Calculated properties

crystal, space group, method, absolute difference between majority- and minority-spin VBM energies [eV], opposite-spin conduction band edge above the CBM [eV]
Tl3VBr6, P2_1/c, r2SCAN+U+rVV10, 0.16, 1.17
BaLaMnSnO6, Cm, r2SCAN+U, 1.21, 1.78
γ-cobalt metavanadate, P-1, r2SCAN+U, 0.21, 0.08
Rb3Cr2NpSe6, C2/m, r2SCAN+rVV10, 1.10, 0.70
TlTi2Br6, C2/m, r2SCAN+U+rVV10, 1.57, 1.56
CeEuAl3O7, Cmm2, r2SCAN+U, 4.67, 0.28
PbZnCoF6, P-31c, r2SCAN+U, 0.52, 0.21
Ba3Gd(BO3)3, R-3, r2SCAN, 0.06, 0.70
RbAgRhF6, P312, r2SCAN, 0.25, 2.45
CsBaUCl6, P-31c, r2SCAN+U, 3.39, 0.20
NpBr4F, I4/m, r2SCAN+rVV10, 0.30, 0.73
LiNpF6, C2/m, r2SCAN+U, 1.95, 0.54
LiYbO2 (lithium ytterbium oxide), I4_1/amd, r2SCAN, 0.53, 3.56
K3UV2Se6, C2/m, r2SCAN+rVV10, 1.09, 0.75
In2Nb6VCl18, R-3, r2SCAN+U, 0.00, 0.00
EuCrO4(OH), P2_1/c, r2SCAN, 0.11, 2.22
Sr2YbPaO6, R-3m, r2SCAN, 0.44, 2.03
CuFeF6, R-3, r2SCAN+U, 0.55, 2.06
CaNiO(AsO4), P2_12_12_1, r2SCAN+U, 0.10, 1.78
C18H20CuN6O10, P-1, r2SCAN+rVV10, 0.39, 0.16
Ra2CrF6, Cmce, r2SCAN+U, 4.37, 0.15
Na5Eu4Si4O16F, I-4, r2SCAN, 0.46, 3.87
Rb2CuCl4·2H2O, P42/mnm, r2SCAN+U, 0.35, 3.35
C16H14CuO6, P21/c, r2SCAN+rVV10, 0.32, 2.32